YAl3N4 (Cm), Au on Al's site, an ordered alloy, on the 2a site with 4 N neighbours at a mean 1.96 Å | DD-RSH-CAM (remark: a charge may not be stable; a further charge may be stable) | lowest stable charge state: -4 e
gaseous Si(OMe)3(acac), name: (acetylacetonato)trimethoxysilane | ωB97M-V//ωB97X-D3(BJ) | E(cation, optimized) − E(cation, neutral geometry): -0.95 eV | E(anion, optimized) − E(anion, neutral geometry): -0.52 eV
a shorted capacitor of polar (Pca21) Hf0.5Zr0.5O2 (001) between Ti-ended TiN(111) electrodes, 8 cation planes thick, ordered alloy, rock-salt TiN strained to fit the film, abrupt single-domain model, polarization counted from cubic fluorite, with 1 O removed for each outermost cation at its top interface, polarized toward the top interface | RPBE on r²SCAN+rVV10 geometries (remark: not checked against measurements; a band edge is near the Fermi level in r2SCAN+rVV10, so carriers may spill into the film; electrons in the film probably pin an interface's barrier; the reference film became distorted at an interface) | ΔΦ_Bn (top interface, vs. stoichiometric interface): -0.22 eV
step (CH₃)₂NNH₂* → N(CH₃)₂* + NH₂* on the (110) surface of molybdenum precovered with 1.7 PhEt per nm², 1.75 nm² cell, PhEt: ethylbenzene | rev-vdW-DF2 (remark: the search may have missed a lower arrangement of the layer) | nitrogen–nitrogen distance in the transition structure (bond being broken): 1.80 Å | magnitude of the TS imaginary frequency with the slab atoms held fixed: 560 cm-1 | net atomic Bader charges summed over the adsorbate in the transition state: -0.24 e | zero-point energy correction to the forward activation energy: -0.10 eV
amorphous InGaZnO_x (In/Ga/Zn molar ratio 1/3/6), Ga atom (bonded to 4 O; 3.79 Å from the defect) at an O vacancy (charge +2; the missing O was bonded to 2 Ga and 1 Zn; nearest metals Ga at 1.8 Å, Zn at 1.9 Å, Ga at 2.7 Å, In at 3.1 Å and Zn at 3.1 Å) | DFT-r2SCAN (remark: such values missed their lab check; a learned potential made the glass) | ⁷¹Ga C_Q: -15.7 MHz | η (EFG): 0.79
Al₂Au (Fm3̄m), vacancy-assisted Y migration, on Al's site, paired with a vacancy of Al | optB86b-vdW on r²SCAN geometries (remark: the same calculation in r2SCAN missed its lab check; may not be converged with the cell's size) | Q at fixed vacancy concentration: 0.40 eV
Si₂Ta (P6₂22), P diffusing interstitially, on the way P takes a site of Si and pushes that atom out, in the fastest direction, along [001], under 1 bar of P2, as if the solution stayed dilute and no compound formed | r²SCAN + harmonic transition-state theory (remark: not checked against measurements; one saddle of the network is mostly a move of host atoms, with an assumed prefactor) | base-10 logarithm of the permeability in atoms per meter per second at 100 °C: -36.6 | base-10 logarithm of the permeability in atoms per meter per second at 400 °C: -12.7 | base-10 logarithm of the permeability in atoms per meter per second at 800 °C: -1.5
gas-phase ligand-exchange reaction Co(CH₂CHCH₂)(CO)₃ + AlH(CH₃)₂ → CoH(CO)₃ + Al(CH₂CHCH₂)(CH₃)₂ | ωB97X-D3(BJ) (ωB97X-V for some structures) | activation entropy at 298 K and 1 bar relative to the separated reactants on the singlet surface: -170.6 J/(mol K) | zero-point energy correction to the activation enthalpy from separated reactants (singlet pathway): -0.5 kJ/mol
thermal ALD of W on W(110) from WF6, then HI, then H2, doses: 10 Pa for 2 s then 100 Pa for 10 s then 100 Pa for 10 s, with 5 s purges | a mean-field microkinetic model on RPBE//rev-vdW-DF2 (worse than guessing on published processes) (remark: this model missed its lab check; no growth of W; that may be false, as this functional puts deposition too far uphill) | net W atom uptake per ALD cycle at 100 °C: 0.00 atoms/nm²
uptake of one C₆H₈O₇ molecule by [WO(OH)₃(H₂O)₂](aq) to produce [WO(C₆H₆O₇)(OH)(H₂O)](aq) with loss of 3 H₂O, ligand, in any protonation state: citrate | LC-ωPBE-D3(BJ)/SMD//B3LYP-D4 with no outer waters (remark: not checked against measurements, and ωB97M-V/SMD's mean absolute error on binding constants is 9.3 log units) | log K at 25 °C: 9.9
GaInO₄Zn (R3m), Sb atom occupying a Ga lattice site, ordered model, neutral | HSE06 (partly with r²SCAN force constants) + T-matrix (remark: not checked against measurements; the real, disordered material conducts heat much less well) | lowest resonant phonon-scattering frequency, sharp or broad, from the scattering phase shifts: 1.5 THz
amorphous gallium zinc oxide with an atomic Ga:Zn ratio of 2:1, O atom (bonded to 2 Ga and 1 Zn; 3.08 Å from the defect) at an O vacancy holding two H (charge +2; as one H on metal and a hydroxyl; the missing O was bonded to 2 Ga and 1 Zn; nearest metals Zn at 1.7 Å, Ga at 1.8 Å, Ga at 3.1 Å, Ga at 3.3 Å and Ga at 3.3 Å) | HSE06 on r²SCAN geometries (remark: such values missed their lab check; a learned potential made the glass; includes a lasting rearrangement of the glass) | electric quadrupole coupling constant C_Q of the O-17 nucleus: 4.30 MHz
Mg-substituted ZnS in the rocksalt structure (Mg cation-site fraction 8.33%), stress-free, one quasi-random Zn44Mg4S48 cell | r²SCAN+rVV10 | effective coordination number of Zn: 5.8 | mean bond length around Zn: 2.519 Å | effective coordination number of Mg: 6.0 | mean bond length around Mg: 2.572 Å | effective coordination number of S: 5.8 | mean bond length around S: 2.523 Å
the transition state of the gas-phase oxidative addition IrH(PF3)3 + SiH2Cl2 → IrH(SiH2Cl)Cl(PF3)3, singlet path | ωB97X-D3(BJ) | interatomic distance R(Si-Cl) of the cleaving bond: 2.24 Å | Si–Cl Mayer BO (bond being broken): 0.81 | length of the forming Ir–Si bond: 2.61 Å | BO_Mayer(Ir–Si) of the forming bond: 0.49 | length of the forming Ir–Cl bond: 2.44 Å | BO_Mayer(Ir–Cl) of the forming bond: 0.41
reaction Ir(CH2CHCHCH2)(Cp)* → Ir(Cp)* + CH2CHCHCH2* on Ir(211) precovered with 5.5 H per nm², 1.82 nm² cell | harmonic transition-state theory on rev-vdW-DF2 (remark: this method missed its lab check on clean surfaces' barriers; may be too fast, as any rise to the separated fragments isn't counted) | lg(k_fwd/s⁻¹) at 200 °C: 11.4 | lg(k_fwd/s⁻¹) at 300 °C: 11.7 | lg(k_fwd/s⁻¹) at 400 °C: 12.0 | common logarithm of the reaction probability per surface collision from the gas phase at 300 °C, layer blocking not included: 0.0
amorphous Ga-Zn oxide (Ga:Zn = 1:5), Zn atom (neighbours O at 1.83, 1.95 and 1.95 Å; nearest metal Zn at 2.76 Å; 3.89 Å from the defect) at an O vacancy (charge +2; the missing O was bonded to 2 Ga and 1 Zn; nearest metals Zn at 2.3 Å, Ga at 2.9 Å, Ga at 2.9 Å, Zn at 3.0 Å and Zn at 3.2 Å) | DFT-r2SCAN (remark: not checked against measurements; a learned potential made the glass; includes a lasting rearrangement of the glass; without the cell's charged background, about 0.2 eV higher per unit of positive charge; with the core hole its sign may differ) | initial-state ΔBE(Zn 1s) vs. the Zn mean in the defect-free film: 0.87 eV | initial-state Zn 1s core-level binding energy shift relative to the same atom in the defect-free structure: 1.02 eV